* VMoMnFeAl (R3m): r2SCAN with spin–orbit coupling magneto-crystalline anisotropy energy density K_MCA -0.46 MJ/m³, MCA energy -0.066 meV per magnetic atom
* MgV4Ir5 (P4/mmm): r2SCAN with spin–orbit coupling magneto-crystalline anisotropy energy density K_MCA 2.15 MJ/m³, MCA energy 0.47 meV per magnetic atom
* CrGeTe3 (R-3): r2SCAN with spin–orbit coupling magneto-crystalline anisotropy energy density K_MCA 0.010 MJ/m³, MCA energy 0.0090 meV per magnetic atom
* Zr2TaFe (P4mm): r2SCAN with spin–orbit coupling magneto-crystalline anisotropy energy density K_MCA 0.60 MJ/m³, MCA energy 0.28 meV per magnetic atom, anisotropy field 7.4 T, magnetic hardness parameter √(K/(μ₀M_s²)) 4.28, theoretical maximum energy product 8 kJ/m³
* Zr3CoIr2Al3 (P-62m): r2SCAN with spin–orbit coupling magneto-crystalline anisotropy energy density K_MCA 0.029 MJ/m³, MCA energy 0.027 meV per magnetic atom
* LaCo2SnSb (P4/nmm): r2SCAN with spin–orbit coupling magneto-crystalline anisotropy energy density K_MCA -0.13 MJ/m³, MCA energy -0.080 meV per magnetic atom
* Ni2IrCu (P4/mmm): r2SCAN with spin–orbit coupling magneto-crystalline anisotropy energy density K_MCA -7.33 MJ/m³, MCA energy -0.72 meV per magnetic atom
* FeCo5 (P-3m1): r2SCAN with spin–orbit coupling magneto-crystalline anisotropy energy density K_MCA -0.0076 MJ/m³, MCA energy -0.0005 meV per magnetic atom
* VCo3Zn2 (Cmmm): r2SCAN with spin–orbit coupling magneto-crystalline anisotropy energy density K_MCA 0.030 MJ/m³, MCA energy 0.0043 meV per magnetic atom
* Hf3Co8Au (P3m1): r2SCAN with spin–orbit coupling magneto-crystalline anisotropy energy density K_MCA 1.62 MJ/m³, MCA energy 0.20 meV per magnetic atom, anisotropy field 5.4 T, magnetic hardness parameter √(K/(μ₀M_s²)) 1.89, theoretical maximum energy product 114 kJ/m³
* Hf2Ti3Bi (Fmmm): r2SCAN with spin–orbit coupling magneto-crystalline anisotropy energy density K_MCA 0.37 MJ/m³, MCA energy 0.093 meV per magnetic atom
* NiIr4 (I4/m): r2SCAN with spin–orbit coupling magneto-crystalline anisotropy energy density K_MCA -3.40 MJ/m³, MCA energy -1.4 meV per magnetic atom
* CoRu2Ga3 (P4/mmm): r2SCAN with spin–orbit coupling magneto-crystalline anisotropy energy density K_MCA 0.091 MJ/m³, MCA energy 0.044 meV per magnetic atom
* VCr3Mn4 (Pmmm): r2SCAN with spin–orbit coupling magneto-crystalline anisotropy energy density K_MCA 0.0009 MJ/m³, MCA energy 0.0001 meV per magnetic atom
* VRuAs (Pnma): r2SCAN with spin–orbit coupling magneto-crystalline anisotropy energy density K_MCA 0.22 MJ/m³, MCA energy 0.061 meV per magnetic atom
* RhPd12Ag3 (P4/mmm): r2SCAN with spin–orbit coupling magneto-crystalline anisotropy energy density K_MCA -0.11 MJ/m³, MCA energy -0.16 meV per magnetic atom
* FeRh2Pt (P4/mmm): r2SCAN with spin–orbit coupling magneto-crystalline anisotropy energy density K_MCA 0.59 MJ/m³, MCA energy 0.21 meV per magnetic atom, anisotropy field 1.7 T, magnetic hardness parameter √(K/(μ₀M_s²)) 0.96, theoretical maximum energy product 160 kJ/m³
* FePd4In (C2/m): r2SCAN with spin–orbit coupling magneto-crystalline anisotropy energy density K_MCA 0.33 MJ/m³, MCA energy 0.19 meV per magnetic atom, anisotropy field 1.8 T, magnetic hardness parameter √(K/(μ₀M_s²)) 1.38, theoretical maximum energy product 43 kJ/m³
* TiCoIrGa (F-43m): r2SCAN with spin–orbit coupling magneto-crystalline anisotropy energy density K_MCA 0.32 MJ/m³, MCA energy 0.11 meV per magnetic atom
* La2Co2AlC (Immm): r2SCAN with spin–orbit coupling magneto-crystalline anisotropy energy density K_MCA 0.14 MJ/m³, MCA energy 0.049 meV per magnetic atom
* V3Al (P21/m): r2SCAN with spin–orbit coupling magneto-crystalline anisotropy energy density K_MCA 0.017 MJ/m³, MCA energy 0.0030 meV per magnetic atom
* MgCrPd6 (P4/mmm): r2SCAN with spin–orbit coupling magneto-crystalline anisotropy energy density K_MCA -0.26 MJ/m³, MCA energy -0.20 meV per magnetic atom
* V2PdPt9 (P4/mmm): r2SCAN with spin–orbit coupling magneto-crystalline anisotropy energy density K_MCA 2.90 MJ/m³, MCA energy 1.6 meV per magnetic atom
* V5Zn2 (I4/mmm): r2SCAN with spin–orbit coupling magneto-crystalline anisotropy energy density K_MCA 0.036 MJ/m³, MCA energy 0.0074 meV per magnetic atom
* Ni15Al4Sn (P4/mmm): r2SCAN with spin–orbit coupling magneto-crystalline anisotropy energy density K_MCA -0.034 MJ/m³, MCA energy -0.0035 meV per magnetic atom
* Ti6CrRu5 (Immm): r2SCAN with spin–orbit coupling magneto-crystalline anisotropy energy density K_MCA 0.036 MJ/m³, MCA energy 0.039 meV per magnetic atom
* MnCo2 (C2/m): r2SCAN with spin–orbit coupling magneto-crystalline anisotropy energy density K_MCA 0.17 MJ/m³, MCA energy 0.012 meV per magnetic atom, anisotropy field 0.18 T, magnetic hardness parameter √(K/(μ₀M_s²)) 0.20, theoretical maximum energy product 310 kJ/m³
* Fe2VSn (Fm-3m): r2SCAN with spin–orbit coupling magneto-crystalline anisotropy energy density K_MCA -0.11 MJ/m³, MCA energy -0.019 meV per magnetic atom
* Sc6Fe2Sn (Immm): r2SCAN with spin–orbit coupling magneto-crystalline anisotropy energy density K_MCA 0.0048 MJ/m³, MCA energy 0.0028 meV per magnetic atom
* ScFeGa2 (Cmcm): r2SCAN with spin–orbit coupling magneto-crystalline anisotropy energy density K_MCA 0.11 MJ/m³, MCA energy 0.042 meV per magnetic atom, anisotropy field 0.67 T, magnetic hardness parameter √(K/(μ₀M_s²)) 0.92, theoretical maximum energy product 31 kJ/m³
* K7CaGd2B15O30 (R32): r2SCAN with spin–orbit coupling magneto-crystalline anisotropy energy density K_MCA -0.012 MJ/m³, MCA energy -0.030 meV per magnetic atom
* Cs2ReCl6 (Fm-3m): r2SCAN with spin–orbit coupling magneto-crystalline anisotropy energy density K_MCA 0.060 MJ/m³, MCA energy 0.098 meV per magnetic atom